strontium yttrium boride (SrYB₁₂) (P4/mmm, no. 123) by r²SCAN → wavelength at the reflectance minimum 720 nm, R_min at the reflectivity dip 8 %
SrCaLa2Ni (P4/mmm) by r²SCAN → wavelength at the reflectance minimum 440 nm, R_min at the reflectivity dip 50 %
Hf8C5 (R-3m) by r²SCAN → wavelength at the reflectance minimum 430 nm, R_min at the reflectivity dip 36 %
intermetallic MgAu₄Zn₂Ga (R-3m, no. 166) by r²SCAN → wavelength at the reflectance minimum 600 nm, R_min at the reflectivity dip 75 %
intermetallic AuInAl (P4/nmm, no. 129) by r²SCAN → wavelength at the reflectance minimum 600 nm, R_min at the reflectivity dip 42 %
cesium sodium lead fluoride (Cs₃NaPb₂F₉) (P-3m1, no. 164) by r²SCAN → wavelength at the reflectance minimum 550 nm, R_min at the reflectivity dip 4 %
indium(I) selenide (Cmcm, no. 63) by r²SCAN+rVV10 → wavelength at the reflectance minimum 450 nm, R_min at the reflectivity dip 52 %
tetragonal Heusler Rh₂FeSn by r²SCAN → wavelength at the reflectance minimum 720 nm, R_min at the reflectivity dip 49 %
intermetallic Y₃Ag₂Al₄ (C2/m, no. 12) by r²SCAN → wavelength at the reflectance minimum 450 nm, R_min at the reflectivity dip 43 %
intermetallic BaSrRh₂In₄ (Amm2, no. 38) by r²SCAN → wavelength at the reflectance minimum 450 nm, R_min at the reflectivity dip 44 %
intermetallic Ti₂FePt (P4/mmm, no. 123) by r²SCAN → wavelength at the reflectance minimum 490 nm, R_min at the reflectivity dip 46 %
indium bismuth telluride (In₂BiTe) (R-3m, no. 166) by r²SCAN+rVV10 → wavelength at the reflectance minimum 460 nm, R_min at the reflectivity dip 59 %
intermetallic Ba₅PdAu₄ (P4/mmm, no. 123) by r²SCAN → wavelength at the reflectance minimum 400 nm, R_min at the reflectivity dip 22 %
manganese disulfide (Fd-3m, no. 227) by r²SCAN → wavelength at the reflectance minimum 470 nm, R_min at the reflectivity dip 37 %
chromium ditelluride (Cmce, no. 64) by r²SCAN+rVV10 → wavelength at the reflectance minimum 600 nm, R_min at the reflectivity dip 32 %
intermetallic Ca₄AgAl₃ (Pmm2, no. 25) by r²SCAN → wavelength at the reflectance minimum 530 nm, R_min at the reflectivity dip 59 %
SmCoSi (P4/nmm) by r²SCAN → wavelength at the reflectance minimum 450 nm, R_min at the reflectivity dip 38 %
intermetallic TiAu₂Zn₆ (C2/m, no. 12) by r²SCAN → wavelength at the reflectance minimum 410 nm, R_min at the reflectivity dip 59 %
intermetallic AgSn₄ (P4/nbm, no. 125) by r²SCAN → wavelength at the reflectance minimum 410 nm, R_min at the reflectivity dip 71 %
scandium zirconium nitride (ScZr₆N₈) (Fm-3m, no. 225) by r²SCAN → wavelength at the reflectance minimum 520 nm, R_min at the reflectivity dip 10 %
lanthanum palladium tin germanide (La₂Pd₃SnGe₄) (P-4m2, no. 115) by r²SCAN → wavelength at the reflectance minimum 710 nm, R_min at the reflectivity dip 52 %
nickel palladium sulfide (Ni₂PdS₄) (Fd-3m, no. 227) by r²SCAN → wavelength at the reflectance minimum 460 nm, R_min at the reflectivity dip 41 %
intermetallic ZrAgAl₂ (P4/mmm, no. 123) by r²SCAN → wavelength at the reflectance minimum 600 nm, R_min at the reflectivity dip 42 %
manganese gallium carbide (Mn₆Ga₂C) (P4/mmm, no. 123) by r²SCAN → wavelength at the reflectance minimum 470 nm, R_min at the reflectivity dip 45 %